1. Ag3Cu, (0001) film, ~9 Å thick, outermost Ag replaced by Zn: TM density of electronic states g(E) within roughly 0.2 eV on either side of the Fermi level 0.390 states/eV per atom